Calculated properties

crystal & system & functional & remark & result \\
\hline
a-SiO$_2$ with an OH site density of 4.1 sites/nm² & tetrakis(dimethylamido)hafnium adsorbed on a full inhibitor layer of (dimethylamino)dimethyl(octyl)silane (bound by SiMe2(nOct)(NMe2) + H* → SiC10H23* + C2H7N; 2.8 per nm²), less one molecule per cell,, 1.45 nm² cell, gas at 10 Pa & transition-state theory on rev-vdW-DF2//r2SCAN+rVV10 & not checked against measurements; a better pose may have been missed; one patch of a glass that a learned potential made; the reference layer relaxed to a lower form; the slab has a lower form; with estimated vibrations & log₁₀ of the equilibrium fractional surface coverage of the undissociated molecule at 250 °C, reactions excluded -8.8 \\
bare W(110) & reaction Ta(NtBu)(NMe2)3 → Ta(NtBu)(NMe2)2* + NMe2* (Ta(NtBu)(NMe2)3 = (tert-butylimido)tris(dimethylamido)tantalum) at a full inhibitor layer of butanethiol (bound by BuSH → C4H9S* + ½ H2; 6.1 per nm²), 1.48 nm² cell & r2SCAN+rVV10 & not checked against measurements; from a constrained structure, not a true saddle & saddle-point energy relative to the isolated reactants 8.42 eV; E$_{TS}$ − E$_{IS}$, with the adsorbed state as initial state (IS) 9.01 eV; transition-state destabilization by the inhibitor (positive if raised), inhibited minus uninhibited surface at their respective best sites 12.74 eV \\
bare ruthenium(0001) & reaction HfCl4 → HfCl3* + Cl* at a full inhibitor layer of CF3C2H4SH (bound by CF3C2H4SH → C3H4SF3* + ½ H2; 5.7 per nm²), less one molecule per cell,, 1.57 nm² cell & optB88-vdW//r2SCAN+rVV10 & not checked against measurements; the inhibitors move aside, over an unknown barrier; the reference layer relaxed to a lower form & reaction energy to the adsorbed products, relative to the separated reactants -0.49 eV \\
clean TiN(100) & tricarbonyl(cycloheptatriene)molybdenum adsorbed on a full inhibitor layer of trimethoxy(propyl)silane (bound by Si(nPr)(OMe)3 → SiC5H13O2* + CH3O*; 1.7 per nm²), 1.78 nm² cell, gas at 10 Pa & transition-state theory on r2SCAN+rVV10 & not checked against measurements; with estimated vibrations & log₁₀ of the equilibrium fractional surface coverage of the undissociated molecule at 250 °C, reactions excluded -5.4 \\
a-HfO$_2$ with an OH site density of 6.7 sites/nm² & reaction O-H* + GeCl4 → O-GeCl3* + HCl, 1.19 nm² cell, gas at 10 Pa & transition-state theory on HSE06-D3(BJ)//r2SCAN+rVV10 & r2SCAN+rVV10 missed its lab check on sticking probabilities; a higher saddle may lie on the way; one patch of a glass that a learned potential made; the saddle may be that of another motion & Arrhenius parameter E$_a$ for the rate constant from the adsorbed state at 250 °C 0.45 eV; log10 of the first-order rate constant for reaction of the adsorbed species, in s⁻¹, at 250 °C 10.3; log10 γ (γ = reaction probability per collision) at 250 °C 0.0 \\
Cu2O(100) with 5.6 bridging OH per nm² (a model of copper's native oxide), carrying the product of O-H* + MoO2Br2 → O-MoO2Br* + HBr & reaction MoO2Br* + H2 → MoHO2* + HBr, 1.43 nm² cell, gas at 10 Pa & transition-state theory on rev-vdW-DF2//r2SCAN+rVV10 & not checked against measurements & log₁₀ of the net reaction rate per surface site (s⁻¹) at 150 °C, side reactions ignored -13.5; log₁₀ of the net reaction rate per surface site (s⁻¹) at 250 °C, side reactions ignored -10.4; log₁₀ of the net reaction rate per surface site (s⁻¹) at 350 °C, side reactions ignored -8.3; log₁₀ of the net reaction rate per surface site (s⁻¹) at 450 °C, side reactions ignored -6.8 \\
β-Si3N4(0001) with 6.0 OH and 6.0 NH per nm², carrying the product of O-H* + Mo(NtBu)2(NMe2)2 → O-Mo(NtBu)2(NMe2)* + HNMe2 & reaction Mo(NtBu)2(NMe2)* + H2 → MoH(NtBu)2* + HNMe2, 1.50 nm² cell & optB88-vdW//r2SCAN+rVV10 & not checked against measurements; the adsorbed and transition states count from slightly different forms of the surface; the precursor's own reaction is doubtful; the reference surface relaxed to a lower form; the slab has a lower form & E$_{TS}$ − E$_{IS}$, with the adsorbed state as initial state (IS) 1.55 eV \\
bare Cu(111) & reaction HfCl4 → HfCl3* + Cl* at a full inhibitor layer of octylphosphonic acid (bound by OctPO3H2 → PC8H18O3* + ½ H2; 5.4 per nm²), less one molecule per cell,, 1.48 nm² cell, gas at 10 Pa & transition-state theory on optB88-vdW//r2SCAN+rVV10 & not checked against measurements; from a constrained structure, not a true saddle; the inhibitors move aside, over an unknown barrier; the reference layer relaxed to a lower form; the top may be a constrained point on the way into the layer; with estimated vibrations & log10 of the first-order rate constant for reaction of the adsorbed species, in s⁻¹, at 250 °C -3.2 \\